{"formula": "CaMgZn2Al2", "sg": "P-3m1", "xc": "SevenNet-0 (machine-learned potential)", "lowest optical phonon frequency at Γ (imaginary shown as negative) [cm^-1]": 75.54}
{"formula": "RuCoPtAl", "sg": "F-43m", "xc": "PET-OMat-S (machine-learned potential)", "lowest optical phonon frequency at Γ (imaginary shown as negative) [cm^-1]": 143.7}
{"formula": "KSnH", "sg": "P2_1/m", "xc": "DFT-r2SCAN", "lowest optical phonon frequency at Γ (imaginary shown as negative) [cm^-1]": 74.72}
{"formula": "Y5P4S", "sg": "Immm", "xc": "DFT-r2SCAN", "lowest optical phonon frequency at Γ (imaginary shown as negative) [cm^-1]": 96.59}
{"formula": "TiZr3Ni4", "sg": "Pmmm", "xc": "PET-OMat-S (machine-learned potential)", "lowest optical phonon frequency at Γ (imaginary shown as negative) [cm^-1]": -51.26}
{"formula": "CrPt6As", "sg": "P4/mmm", "xc": "PET-OMat-S (machine-learned potential)", "lowest optical phonon frequency at Γ (imaginary shown as negative) [cm^-1]": -57.21}
{"formula": "Ti7GaN2", "sg": "Fm-3m", "xc": "MACE-MPA-0 (machine-learned potential)", "lowest optical phonon frequency at Γ (imaginary shown as negative) [cm^-1]": 75.42}
{"formula": "ScNi2", "sg": "Fd-3m", "case": "at 10 gigapascals", "xc": "AM05", "lowest optical phonon frequency at Γ (imaginary shown as negative) [cm^-1]": 116.2}
{"formula": "Ag3Cd2SbO6", "sg": "C2/m", "xc": "MACE-MPA-0 (machine-learned potential)", "lowest optical phonon frequency at Γ (imaginary shown as negative) [cm^-1]": 31.84}
{"formula": "BaSrHf2O6", "sg": "Fm-3m", "xc": "SevenNet-l3i5 (machine-learned potential)", "lowest optical phonon frequency at Γ (imaginary shown as negative) [cm^-1]": -107.8}
{"formula": "AgCo7", "sg": "P-6m2", "xc": "SevenNet-l3i5 (machine-learned potential)", "lowest optical phonon frequency at Γ (imaginary shown as negative) [cm^-1]": 27.71}
{"formula": "Ga8P4As3Sb", "sg": "P3m1", "xc": "GFN1-xTB (tight binding)", "lowest optical phonon frequency at Γ (imaginary shown as negative) [cm^-1]": 24.33}
{"formula": "Y3NbO7", "sg": "Pnma", "case": "using the La3NbO7 cell parameters", "xc": "DFT-PBEsol", "lowest optical phonon frequency at Γ (imaginary shown as negative) [cm^-1]": -70.66, "average electronic part of the relative permittivity": 4.685, "static refractive index n(0) averaged over directions": 2.164}
{"formula": "C3H12GaN", "sg": "R3m", "case": "at 2 gigapascals", "xc": "PET-MAD-S 1.6+D3(BJ) (machine-learned potential)", "lowest optical phonon frequency at Γ (imaginary shown as negative) [cm^-1]": -134.0}
{"formula": "BaHfSb2O8", "sg": "P-3m1", "xc": "DFT-PBEsol", "lowest optical phonon frequency at Γ (imaginary shown as negative) [cm^-1]": -72.19, "threshold energy for strong absorption (10 per micrometer) [eV]": 3.454, "optical reflectance for 589 nm light [%]": 12.21, "refractive index at 589 nm": 2.074, "extinction coefficient κ (λ = 589 nm)": 0.000, "refractive index at 193 nm": 2.264}
{"formula": "Co2PtCu", "sg": "P4mm", "xc": "EAM (force field)", "lowest optical phonon frequency at Γ (imaginary shown as negative) [cm^-1]": 97.91}
{"formula": "SiGe", "sg": "P-6m2", "case": "biaxially strained by -1.5% in the (10-10) plane", "xc": "Tersoff (force field)", "lowest optical phonon frequency at Γ (imaginary shown as negative) [cm^-1]": 82.62}
{"formula": "Sr2In6Ga", "sg": "P-3m1", "xc": "MACE-MPA-0 (machine-learned potential)", "lowest optical phonon frequency at Γ (imaginary shown as negative) [cm^-1]": 24.13}
{"formula": "Sn6Se5Te", "sg": "P-3m1", "xc": "PET-OMAD-S (machine-learned potential)", "lowest optical phonon frequency at Γ (imaginary shown as negative) [cm^-1]": 22.41}
{"formula": "Hf3Zr3PdSb2", "sg": "P-62m", "xc": "PET-OMat-S (machine-learned potential)", "lowest optical phonon frequency at Γ (imaginary shown as negative) [cm^-1]": 83.59}
{"formula": "Cd5BeSe4Te2", "sg": "P3m1", "xc": "DFT-PBEsol", "lowest optical phonon frequency at Γ (imaginary shown as negative) [cm^-1]": 16.04}
{"formula": "Nb3Ni2Si3Ge", "sg": "Cm", "xc": "PET-OMat-S (machine-learned potential)", "lowest optical phonon frequency at Γ (imaginary shown as negative) [cm^-1]": 101.5}
{"formula": "Ba2Y2Si2O", "sg": "I4/mmm", "xc": "MACE-MPA-0+D3(BJ) (machine-learned potential)", "lowest optical phonon frequency at Γ (imaginary shown as negative) [cm^-1]": 75.14}
{"formula": "IrAl2BiO8", "sg": "Cmmm", "xc": "SevenNet-l3i5 (machine-learned potential)", "lowest optical phonon frequency at Γ (imaginary shown as negative) [cm^-1]": 94.97}
{"formula": "CoNiFe6", "sg": "Cmmm", "xc": "PET-OMat-S (machine-learned potential)", "lowest optical phonon frequency at Γ (imaginary shown as negative) [cm^-1]": 36.06}
{"formula": "Y4HfZr3O14", "sg": "R-3m", "xc": "SevenNet-0+D3(BJ) (machine-learned potential)", "lowest optical phonon frequency at Γ (imaginary shown as negative) [cm^-1]": 20.20}
{"formula": "Zn2Pt3", "sg": "R-3m", "xc": "PET-OMat-S (machine-learned potential)", "lowest optical phonon frequency at Γ (imaginary shown as negative) [cm^-1]": 31.29}
{"formula": "FeSc2Si2", "sg": "Immm", "xc": "SevenNet-0 (machine-learned potential)", "lowest optical phonon frequency at Γ (imaginary shown as negative) [cm^-1]": 126.8}
{"formula": "C3F6", "sg": "P-1", "case": "at 2 GPa", "xc": "r²SCAN+D3(BJ)", "lowest optical phonon frequency at Γ (imaginary shown as negative) [cm^-1]": 51.69}
{"formula": "Y2N3", "sg": "P-3m1", "xc": "PET-OMat-S (machine-learned potential)", "remark": "doubtful: it relaxed to a cell whose proportions differ from the given one's by over 8%", "lowest optical phonon frequency at Γ (imaginary shown as negative) [cm^-1]": 148.5}
{"formula": "Ba2Mo3O8", "sg": "C2/m", "xc": "PET-OMat-S (machine-learned potential)", "lowest optical phonon frequency at Γ (imaginary shown as negative) [cm^-1]": -452.0}
{"formula": "Ti2RuNi2Al5", "sg": "P4/mmm", "xc": "DFT-PBEsol", "lowest optical phonon frequency at Γ (imaginary shown as negative) [cm^-1]": 94.26}